Computed values

1. wurtzite GaN, Al–Mg complex (Al$_\text{Ga}$–Mg$_\text{Ga}$), charge 0, spin 1/2, about C1 symmetry, nucleus: Ga with 4 N at 1.90 to 1.96 Å, 1.9 Å from the atom with the most spin: PBEsol on HSE06 geometries (remark: may not be the lowest state of this charge; not fully relaxed; the cell is far too small for this state; not a gapped ground state in this method; the isotropic part lacks core polarization) ⁶⁹Ga isotropic hyperfine coupling -16.8 MHz, Ga-69 dipolar hyperfine constant A$_{dip}$ (A∥ = A$_{iso}$ + 2A_dip) 0.72 MHz